Task: estimate the PBE+D3(BJ) result for tetragonal In₂AsN (No. 115) (remark: doubtful: it includes the strain energy of another functional's geometry).
Answer: formation energy referenced to the F4̄3m phases of InAs and InN 188.4 meV/atom